Within DFT (LDA), Cd4PbS3Se2 (Imm2) is found to have an orientationally averaged effective hole mass (harmonic average) of 2.148 m₀.

Within PBEsol+D3(BJ), rhombohedral Ga₃Al₃B₂P₈ (No. 160) is found to have an orientationally averaged effective hole mass (harmonic average) of 0.328 m₀.

AlB2AsPSb (Cm) was studied in DFT (LDA), where its orientationally averaged effective hole mass (harmonic average) equals 0.281 m₀.

Within TASK, monoclinic Cd₂Zn₂SeS₃ (No. 5) is found to have an orientationally averaged effective hole mass (harmonic average) of 0.418 m₀.

Within DFT-PBEsol, triclinic Mg₄HfGe₃O₁₂ (No. 2) (remark: doubtful) is found to have an orientationally averaged effective hole mass (harmonic average) of 1.729 m₀.

monoclinic NaAlS₂ (No. 5) was studied in DFT (LDA), where its orientationally averaged effective hole mass (harmonic average) equals 1.685 m₀.

Within DFT-PBEsol, Rb2HfF4Cl2 (C2/m) (remark: doubtful: two programs disagree under PBEsol) is found to have an orientationally averaged effective hole mass (harmonic average) of 4.625 m₀.

orthorhombic Zn₂PtO₄ (No. 65) was studied in DFT-r2SCAN (remark: doubtful), where its orientationally averaged effective hole mass (harmonic average) equals 1.018 m₀.

cubic LiTiPtTl (No. 216) was studied in DFT-PBEsol, where its orientationally averaged effective hole mass (harmonic average) equals 0.911 m₀, its Voigt–Reuss–Hill shear modulus equals 47.87 GPa, its aggregate Young's modulus Y (VRH) equals 128.1 GPa, its stiffness matrix element C11 equals 162.3 GPa and its stiffness matrix element C12 equals 116.2 GPa.

Ba3Sr3P3I2Cl (Cm) was studied in DFT-PBEsol (remark: doubtful), where its orientationally averaged effective hole mass (harmonic average) equals 2.213 m₀.

tetragonal Ba₃CaH₄N₄ (No. 107) was studied in TPSS, where its orientationally averaged effective hole mass (harmonic average) equals 0.886 m₀.

tetragonal ZnGa₂SnN₄ (No. 121) was studied in DFT (LDA), where its orientationally averaged effective hole mass (harmonic average) equals 0.237 m₀.

tetragonal Ga₅PSb₄ (No. 82) was studied in DFT-r2SCAN, where its orientationally averaged effective hole mass (harmonic average) equals 0.098 m₀.

hexagonal MgCdSSe (No. 186) was studied in SCAN, where its orientationally averaged effective hole mass (harmonic average) equals 0.418 m₀.

monoclinic AlGaSTe₂ (No. 9) was studied in DFT-r2SCAN, where its orientationally averaged effective hole mass (harmonic average) equals 0.533 m₀, its Γ-point frequency of the computational cell's topmost phonon branch equals 466.5 cm^-1 and its formation energy referenced to the Imm2 phases of Ga₂STe₂ and Al₂STe₂ equals 2.600 meV per atom.

trigonal InSbCl₆ (No. 149) was studied in BEEF-vdW, where its orientationally averaged effective hole mass (harmonic average) equals 3.351 m₀, its Voigt–Reuss–Hill shear modulus equals 4.74 GPa, its aggregate Young's modulus Y (VRH) equals 12.65 GPa, its stiffness matrix element C11 equals 31.16 GPa and its stiffness matrix element C12 equals 14.84 GPa.

monoclinic Rb₂Na₄Ag₂S₃O (No. 6) was studied in DFT-HSE06 (remark: doubtful), where its orientationally averaged effective hole mass (harmonic average) equals 2.744 m₀.

cubic MgTiRhAl (No. 216) was studied in LDA (VWN), where its orientationally averaged effective hole mass (harmonic average) equals 1.028 m₀.

Within TM, trigonal Pb₄SSeTe₂ (No. 156) is found to have an orientationally averaged effective hole mass (harmonic average) of 0.341 m₀.

Within r2SCAN+SOC, orthorhombic Li₂BaGeSe₂S₂ (No. 42) is found to have an orientationally averaged effective hole mass (harmonic average) of 0.898 m₀.

trigonal SrCa₂P₂ (No. 164) was studied in DFT-r2SCAN, where its orientationally averaged effective hole mass (harmonic average) equals 0.787 m₀.

monoclinic Li₄Zn₄AsP₃ (No. 8) was studied in r2SCAN+D3(BJ)-ATM, where its orientationally averaged effective hole mass (harmonic average) equals 0.249 m₀ and its formation energy referenced to the P63mc phases of LiZnAs and LiZnP equals 3.095 meV per atom.

rhombohedral AgZnSH (No. 166) was studied in optB88-vdW, where its orientationally averaged effective hole mass (harmonic average) equals 0.535 m₀.

cubic BeO₂ (beryllium peroxide) (No. 205) was studied in DFT (LDA) (remark: doubtful), where its orientationally averaged effective hole mass (harmonic average) equals 1.014 m₀.

rhombohedral Zn₃Mg₂STe₄ (No. 160) was studied in DFT-r2SCAN, where its orientationally averaged effective hole mass (harmonic average) equals 0.352 m₀.

Within mTASK, triclinic PdPtSn₂S₈ (No. 2) is found to have an orientationally averaged effective hole mass (harmonic average) of 0.719 m₀.

monoclinic AlSb₃S₂Se₄ (No. 8) was studied in LMBJ (remark: doubtful), where its orientationally averaged effective hole mass (harmonic average) equals 0.853 m₀.

Within MGGAC, orthorhombic MgZn₃STe₂Se (No. 25) is found to have an orientationally averaged effective hole mass (harmonic average) of 0.432 m₀.

Within HLE16, monoclinic Na₂In₂OSe₃ (No. 5) (remark: doubtful) is found to have an orientationally averaged effective hole mass (harmonic average) of 2.585 m₀.

Ga3AlP2Sb2 (Cmm2) was studied in DFT-r2SCAN, where its orientationally averaged effective hole mass (harmonic average) equals 0.168 m₀.

rhombohedral AgRhS₂ (No. 166) was studied in DFT-PBEsol, where its orientationally averaged effective hole mass (harmonic average) equals 0.878 m₀, its Voigt–Reuss–Hill shear modulus equals 25.41 GPa, its aggregate Young's modulus Y (VRH) equals 70.49 GPa, its stiffness matrix element C11 equals 136.6 GPa and its stiffness matrix element C12 equals 61.62 GPa.

Within TPSS, tetragonal NaLiTe (No. 131) is found to have an orientationally averaged effective hole mass (harmonic average) of 0.600 m₀.